Simulation summary

r2SCAN predicts that Pd3Sn2Sr (P6/mmm, no. 191) has a width of the energy range where the principal components of Re ε differ in sign of 0.00 eV and a mean imaginary dielectric constant ε₂ due to interband transitions at wavelengths of 800 to 2500 nm of 26.
r2SCAN predicts that Mg2In3Sn2 (P-1) has a width of the energy range where the principal components of Re ε differ in sign of 0.00 eV and a mean imaginary dielectric constant ε₂ due to interband transitions at wavelengths of 800 to 2500 nm of 91.
r2SCAN predicts that Mg6AgIn2 (P-62m) has a width of the energy range where the principal components of Re ε differ in sign of 0.00 eV and a mean imaginary dielectric constant ε₂ due to interband transitions at wavelengths of 800 to 2500 nm of 59.
r2SCAN predicts that Ag5Sr2Zn5 (Pmmm, no. 47) has a width of the energy range where the principal components of Re ε differ in sign of 0.00 eV and a mean imaginary dielectric constant ε₂ due to interband transitions at wavelengths of 800 to 2500 nm of 30.